| compound | space group | system | functional | result |
|---|---|---|---|---|
| WSi2O6 | C2/c | neutral O vacancy, site 8f at 0.14 0.25 0.21, O-rich | r2SCAN+U | formation energy 5.42 eV |
| U2O2Cl5 | Cmmm | - | r2SCAN+U | volume 26.9 Å³/atom |